## TiRhCoCu in #216
DFT-r2SCAN results
magnetic moment: 0.1 μB/atom

## RuCoPbO6 in #149, -1.5% uniaxial strain along [0001]
DFT-PBEsol results
magnetic moment: 0.1 μB/atom

## CsRbMgCrH6 in P3m1, spins alternating (10-10) planes
DFT-HSE06 results
magnetic moment: 0.0 μB/atom

## Bi2FeScO6 in #123, on the lattice of Bi2FeAlO6
SCAN results
magnetic moment: 0.1 μB/atom

## Sr2CaCoS6 in #14, spins ferromagnetic
DFT-PBEsol results
magnetic moment: 0.1 μB/atom

## WV3O8 in #65, -1% biaxial strain in the (001) plane
DFT-PBEsol results
magnetic moment: 0.4 μB/atom

## Fe2PtPd3Ni2 in #47
MS-B86bl results
magnetic moment: 1.2 μB/atom

## Co2Pt2Ni3 in #8
DFT-r2SCAN results
magnetic moment: 1.0 μB/atom

## Ru2Pt2Ni5 in #12, on the lattice of Fe2Pt2Ni5
DFT-PBEsol results
magnetic moment: 0.1 μB/atom

## Hf3VO8 in #6
MS1 results
magnetic moment: 0.1 μB/atom

## FeGeO2 in P4/nmm
DFT-HSE06 results
remark: not the ground state
magnetic moment: 1.0 μB/atom

## hexagonal close-packed nickel, -3% biaxial strain in the (10-10) plane
DFT-r2SCAN results
magnetic moment: 0.7 μB/atom
experimental value: unstrained Ni (fcc, Fm-3m): saturation moment per atom 0.61 μB (298 K)